Calculated properties

According to rev-vdW-DF2, the Al/Rh-terminated (110) face of RhAl with one tungsten atom substituted at a top-layer aluminum site has a height of W above the clean surface's top atoms of -0.10 Å, a displacement of W from the lattice site of 0.10 Å, a distance from W to the nearest Rh of 2.58 Å, a distance from W to the nearest Al of 3.00 Å, a Bader charge of W of 0.73 e and a largest displacement of a host atom of 0.11 Å.

According to rev-vdW-DF2, W_Nb in NbSi2(10-12) (Si-terminated, site depth 0.7 Å) has a height of W above the clean surface's top atoms of -0.88 Å, a displacement of W from the lattice site of 0.13 Å, a distance from W to the nearest Si of 2.50 Å, a Bader charge of W of 0.12 e and a largest displacement of a host atom of 0.10 Å.

According to rev-vdW-DF2, a substitutional W impurity at a lattice site 2.4 Å beneath the (111) surface of Al has a height of W above the clean surface's top atoms of -2.42 Å, a displacement of W from the lattice site of 0.04 Å, a distance from W to the nearest Al of 2.79 Å, a Bader charge of W of -2.16 e and a largest displacement of a host atom of 0.13 Å.

According to rev-vdW-DF2, stepped Ir(211) with one Ir atom at a depth of 2.2 Å replaced by W has a height of W above the clean surface's top atoms of -2.17 Å, a displacement of W from the lattice site of 0.08 Å, a distance from W to the nearest Ir of 2.58 Å, a Bader charge of W of 1.25 e and a largest displacement of a host atom of 0.04 Å.